With r2SCAN on a learned potential's geometries, we obtain for an extra He atom in amorphous Ta36Si14N50 (mean over cells) (remark: a learned potential made the glass) a mean jump distance along the easiest infinite diffusion path of 2.4 Å.